Computed values

- surface of dried amorphous SiO2, with exposed Si atoms under strain and 1.4 free OH per square nanometre, surface Si atom (bonded to 5 O; 2.0 Å below the adsorbate-free surface's top heavy atom) beside reacted CO2 (inserted into a surface Si-O bond), coverage 0.69 per nm²: PBEsol ΔSCF on r2SCAN+rVV10 geometries (remark: its lab check passed, but had no case like this; one small patch, and a learned potential made the glass; the surface is metastable, as it has a lower form; other products may be lower) Si 2p3/2 XPS binding energy referred to the vacuum level of the surface before adsorption and calibrated to a single measured peak 109.28 eV, Si 2p3/2 chemical shift referenced to the substrate's own Si 2p3/2 line 0.71 eV
- bare (100)-oriented silicon surface with asymmetric dimers in a primitive (2×2) pattern, surface Si atom (bonded to 3 Si, and to N of the adsorbate; 0.4 Å below the adsorbate-free surface's top heavy atom) beside reacted SiH(NMe2)3 (split into C4H13N2Si (on Si) and C2H6N (on Si)), coverage 0.85 per nm²: PBEsol ΔSCF on r2SCAN+rVV10 geometries (remark: its lab check passed, but had no case like this; other products may be lower) Si 2p3/2 XPS binding energy referred to the vacuum level of the surface before adsorption and calibrated to a single measured peak 105.03 eV, Si 2p3/2 chemical shift referenced to the substrate's own Si 2p3/2 line 0.68 eV
- pristine α-Al2O3(0001), Si atom (in H5Si2; bonded to 3 H and Si) of reacted Si2H6 (split into H5Si2 (on O) and H (on Al)), coverage 0.73 per nm²: HSE06 ΔSCF on r2SCAN+rVV10 geometries (remark: its lab check passed, but had no case like this; other products may be lower) Si 2p3/2 XPS binding energy referred to the vacuum level of the surface before adsorption and calibrated to a single measured peak 106.32 eV
- β-Si3N4(0001) with 6.0 NH2 and 6.0 NH per nm², Si atom (in H2ISi; bonded to 2 H and I, and to N of the surface) of the adsorbed product of the step N-H* + SiH2I2 → N-SiH2I* + HI, coverage 0.67 per nm²: HSE06 ΔSCF on r2SCAN+rVV10 geometries (remark: its lab check passed, but had no case like this; the product may have lower forms) Si 2p3/2 XPS binding energy referred to the vacuum level of the surface before adsorption and calibrated to a single measured peak 105.72 eV, Si 2p3/2 chemical shift referenced to the substrate's own Si 2p3/2 line 1.04 eV
- clean NiSi(010) slab (Miller indices referred to the Pnma cell with b shortest), surface Si atom (bonded to 4 Ni and Si, and to Si of the adsorbate; 0.1 Å above the adsorbate-free surface's top heavy atom) beside intact adsorbed SiHCl3, coverage 0.89 per nm²: r2SCAN ΔSCF on r2SCAN+rVV10 geometries (remark: its lab check passed, but had no case like this; the thin slab distorts; the surface is metastable, as it has a lower form; at best metastable, as a reacted form is lower) Si 2p3/2 BE (vs. EF, one-point calibration to experiment) 99.18 eV, Si 2p3/2 chemical shift referenced to the substrate's own Si 2p3/2 line -0.38 eV, initial-state Si 2p3/2 chemical shift referenced to the substrate signal -0.40 eV, final-state contribution to the Si 2p3/2 core-level shift relative to the substrate peak 0.02 eV
- pristine CoSi2(111) terminated by a complete Si–Co–Si triple layer, surface Si atom (bonded to 3 Co and 3 Si, and to Cl of the adsorbate; level with the adsorbate-free surface's top heavy atom; one of 2 alike) beside intact adsorbed AlCl3, coverage 0.91 per nm²: RPBE ΔSCF on r2SCAN+rVV10 geometries (remark: its lab check passed, but had no case like this) Si 2p3/2 BE (vs. EF, one-point calibration to experiment) 99.63 eV, Si 2p3/2 chemical shift referenced to the substrate's own Si 2p3/2 line 0.13 eV